We ran r²SCAN+U shifted to the HSE06 gap on IrV3O9 (C2/c) and found that its refractive index at 589 nm (along b) is 3.11, its refractive index at 589 nm (at 4° from c) is 3.08 and its refractive index at 589 nm (nearly perpendicular to the bc plane) is 3.28.
When ordered Zr₀.₈Ti₀.₂Ru (P4/mmm) is calculated with r2SCAN meta-GGA, the energy of formation is -0.72 eV per atom.